Computed values

| crystal | space group | case | method | remark | result |
|---|---|---|---|---|---|
| delta-Al3Ni2 | - | Fe_Al center (11-fold site), substituted fraction x = 1/18 | SCAN | - | density of states within about 0.4 eV of the Fermi level 0.326 states/eV per atom; spin polarisation near the Fermi level -5.51 %; net spin moment of the cell 3.855 μB; largest spin moment on one atom 3.207 μB |
| Sc3Pd2In3 | P-62m | - | WC | - | density of states within about 0.4 eV of the Fermi level 0.602 states/eV per atom |
| Ca2Cu4Ga3Si | P-4m2 | Au_Cu center (site 1 of 3), 25% Au-doped | r²SCAN | doubtful | density of states within about 0.4 eV of the Fermi level 0.374 states/eV per atom |
| Ti3Pd4 | R-3 | - | DFT-LDA | - | density of states within about 0.4 eV of the Fermi level 1.123 states/eV per atom |
| L10 NiFe | P4/mmm | Sb substituting for Fe, 1 in 16 | r²SCAN | - | density of states within about 0.4 eV of the Fermi level 0.602 states/eV per atom; spin polarisation near the Fermi level -51.90 %; net spin moment of the cell 53.55 μB; largest spin moment on one atom 3.040 μB |
| LuGaC | P21/m | - | optB88-vdW | - | density of states within about 0.4 eV of the Fermi level 0.128 states/eV per atom |
| Ti3AlC | R-3m | Ni_Al center, substituted fraction x = 1/7 | vdW-DF3-opt1 | - | density of states within about 0.4 eV of the Fermi level 0.686 states/eV per atom |
| Hf5AlSn2 | C2/c | neutral V_Hf center (15-fold site), simulation box of 32 atoms | optB86b-vdW | - | density of states within about 0.4 eV of the Fermi level 0.854 states/eV per atom |
| HfCoAl5 | P4/mmm | neutral V_Al center (11-fold site), simulation box of 28 atoms | r²SCAN | - | density of states within about 0.4 eV of the Fermi level 0.328 states/eV per atom |
| PdCuSn | I4/mmm | neutral Sn_Pd center, simulation box of 30 atoms | HSE12s | - | density of states within about 0.4 eV of the Fermi level 0.269 states/eV per atom |
| TiAl2 | I41/amd | Pd_Al center (next to 8 Al and 4 Ti), substituted fraction x = 1/16 | GGA-PBEsol | - | density of states within about 0.4 eV of the Fermi level 0.486 states/eV per atom |
| TaNb14Mo | P4/mmm | neutral V_Nb center (site 2 of 5), simulation box of 32 atoms | r2SCAN+SOC | - | density of states within about 0.4 eV of the Fermi level 1.208 states/eV per atom |
| Ba2Au3Zn4Sn | P-4m2 | neutral V_Zn center (site 3 of 3), simulation box of 30 atoms | r²SCAN | - | density of states within about 0.4 eV of the Fermi level 0.484 states/eV per atom |
| V2Pt3 | I4/mmm | neutral B_i center, simulation box of 25 atoms | HSE | - | density of states within about 0.4 eV of the Fermi level 0.526 states/eV per atom |
| Ta2NbFe9 | R-3m | neutral V_Fe center (site 2 of 3), simulation box of 36 atoms | GGA-PBEsol | - | density of states within about 0.4 eV of the Fermi level 1.243 states/eV per atom; spin polarisation near the Fermi level -7.19 %; net spin moment of the cell 22.89 μB; largest spin moment on one atom 1.536 μB |
| Hf2PdAl3 | P63/mmc | Sn_Al center, substituted fraction x = 1/18 | r2SCAN+rVV10 | - | density of states within about 0.4 eV of the Fermi level 0.719 states/eV per atom |